DFT results

r2SCAN on HSE06 geometries predicts that the Al–vacancy pair in diamond cubic Si [Fd$\bar{3}$m, cubic] (charge -2, spin 1/2, about C2h symmetry, nucleus: Si with 4 Si at 2.36 to 2.39 Å, 4.02 Å from the atom with the most spin, mean of 4 alike) has a net spin on the atom (in its Voronoi cell) of 0.010 electrons.